Calculated properties

Calculations on ZrSiC2 (P3m1) (+0.8% biaxial strain in the (0001) plane) with PBEsol yield a conduction-band effective mass of 0.69 m_0.
Calculations on In2MnSnTe4 (I-42m) (+0.8% biaxial strain in the (001) plane) with LDA yield a net spin moment of 0.0 μB/atom.